{"compound": "B2 AlNi", "space_group": "Pm-3m, No. 221", "method": "PBEsol+DMFT", "largest lasting moment of a d shell in the paramagnet [μB]": 0.048, "largest instantaneous moment of a d shell [μB]": 0.929, "mass enhancement of the quasiparticles": 1.155}